Calculated properties

- tetragonal ZnCuF4 in I4/mcm: r2SCAN (remark: doubtful: it includes the strain energy of another functional's geometry) ΔHf -2.14 eV/atom
- monoclinic YNbSe4 in P2/m: PBE+D3(BJ) ΔHf -1.12 eV/atom
- orthorhombic Co2PAs in Pmn21: PBEsol ΔHf -0.52 eV/atom
- L12 Ag3Au: SevenNet-l3i5 (machine-learned potential) ΔHf -0.04 eV/atom
- B2 caesium hydride: PET-MAD-S 1.6 (machine-learned potential) ΔHf -0.23 eV/atom [expt.: CsH (NaCl type, Fm-3m): formation enthalpy = -11.92 kcal/mol]
- hexagonal Nb3C2N in P6322: SCAN (remark: doubtful: it includes the strain energy of another functional's geometry) ΔHf -0.81 eV/atom
- rhombohedral ZrSSe in R3m: r2SCAN+rVV10 (remark: doubtful: it includes the strain energy of another functional's geometry) ΔHf -1.53 eV/atom
- tetragonal LaRhGe3 in I4mm: PET-OMAD-S (machine-learned potential) ΔHf -0.81 eV/atom
- MnS2 in P-1, sheet, 1 layer: PBE+D3(BJ) ΔHf -0.62 eV/atom
- rhombohedral SrCaSTe in R3m: PBE ΔHf -1.88 eV/atom
- trigonal LN: LDA (remark: doubtful: it includes the strain energy of another functional's geometry) ΔHf -2.90 eV/atom [expt.: formation enthalpy = -2.8299 eV/atom (hexagonal, 298 K)]
- CsCl-type caesium auride: PBE ΔHf -0.33 eV/atom
- GaAl2B2N5 in Cm: WC (remark: doubtful: it includes the strain energy of another functional's geometry) ΔHf -0.95 eV/atom
- monoclinic ZrPtS2Se2 in Pm, nanosheet, thickness 1 layer: LDA (remark: doubtful: it includes the strain energy of another functional's geometry) ΔHf -0.85 eV/atom
- orthorhombic tantalum(V) oxide in Pmmn: PBE (remark: doubtful: it includes the strain energy of another functional's geometry) ΔHf -2.92 eV/atom [expt.: Ta2O5 (phase not stated): formation enthalpy = -489 kcal/mol (298 K)]
- orthorhombic hafnium zirconate in Cmmm: MACE-MPA-0+D3(BJ) (machine-learned potential) ΔHf -3.64 eV/atom